Calculated properties

| Compound | Space group | Theory | Remark | Result |
|---|---|---|---|---|
| KPdCl$_3$ | C2/m, monoclinic | r2SCAN+rVV10 | - | minimum Pd–Cl interatomic distance 2.29 angstrom; minimum K–Cl interatomic distance 3.07 angstrom |
| La$_2$ZnSe | Cmcm, orthorhombic | r2SCAN+rVV10 | - | unscreened plasma frequency 2.52 eV; square root of the mean-square Fermi velocity 3.47 ×10⁵ m/s; ρλ 28.8 ×10⁻¹⁶ Ω m²; plasma frequency along the direction where it is lowest 0.65 eV; Drude plasma energy (maximum over directions) 3.15 eV; ρλ product along the best axis 19.3 ×10⁻¹⁶ Ω m² |
| La$_2$CoS | Cmcm, orthorhombic | r2SCAN+rVV10 | - | magnetic moment 0.00 Bohr magnetons per atom |
| Ce$_2$Cr$_2$Si$_2$C | C2/m, monoclinic | DFT (r2SCAN) | - | unscreened plasma frequency 1.24 eV; square root of the mean-square Fermi velocity 1.13 ×10⁵ m/s; ρλ 39.9 ×10⁻¹⁶ Ω m²; plasma frequency along the direction where it is lowest 0.94 eV; Drude plasma energy (maximum over directions) 1.51 eV; ρλ product along the best axis 27.9 ×10⁻¹⁶ Ω m² |
| TiRuSi | Ima2, orthorhombic | DFT (r2SCAN) | - | spectral reflectance R(λ) at 450 nm 56 %; spectral reflectance R(λ) at 550 nm 56 %; spectral reflectance R(λ) at 633 nm 56 %; spectral reflectance R(λ) at 650 nm 56 % |
| Y$_3$Zn$_4$Al$_2$ | C2/m, monoclinic | DFT (r2SCAN) | metallic, and in good metals electrons carry most of the heat | K/μ 1.41; speed of longitudinal sound waves 5.29 km/s; shear-wave speed c$_s$ 3.19 km/s; mean sound velocity v$_m$ 3.53 km/s; Debye temperature (Θ$_D$) 385 K; lower limit of lattice thermal conductivity 0.87 W/mK |
| La$_6$Bi$_5$Se | C2/m, monoclinic | r2SCAN+rVV10 | - | main component V$_{zz}$ of the EFG tensor at Se 0.28 ×10²¹ V/m²; selenium electric field gradient (EFG) asymmetry parameter 0.41 |
| Cs$_2$TiP$_4$O$_{13}$ | P-1, triclinic | DFT (r2SCAN) | - | G-modulus 18.4 GPa; tensile modulus 45.2 GPa; Poisson ratio (ν) 0.23; mass density 3.36 g/cm³; hydrostatic bulk modulus 24.9 GPa; A$_U$ 2.1 |
| C$_{11}$H$_{14}$N$_2$O$_2$ | C2/c, monoclinic | r2SCAN+rVV10 | - | conduction-band density-of-states effective mass 9.5 mₑ; effective DOS N$_c$ (T = 300 K) 7.3e+20 cm^-3; energy separation between the two lowest conduction bands 0.00 eV; m$_h$* 15 mₑ; hole density-of-states effective mass 12 mₑ; effective valence band density of states (300 K) 1.1e+21 cm^-3 |
| TaAu$_3$ | P4/mmm, tetragonal | DFT (r2SCAN) | - | ε′(633 nm) -9.2; ε$_2$ at 633 nm 16 |
| BaZn$_2$P$_2$ | P-3m1, trigonal | DFT (r2SCAN) | - | main component V$_{zz}$ of the EFG tensor at Ba -7.95 ×10²¹ V/m²; barium electric field gradient (EFG) asymmetry parameter 0.00; absolute value of eQV_zz/h at the barium nucleus 45.4 MHz; maximum barium nuclear quadrupole resonance (NQR) frequency 22.7 MHz; main component V$_{zz}$ of the EFG tensor at Zn 0.78 ×10²¹ V/m²; zinc electric field gradient (EFG) asymmetry parameter 0.00 |
| lithium hexathiohypodiphosphate | P-3m1, trigonal | DFT (r2SCAN) | - | number of 3p electrons per phosphorus atom in filled states 2.9; number of 3p electrons per sulfur atom in filled states 4.8; VBM-referenced center of mass of the occupied S 3p partial DOS -2.29 eV |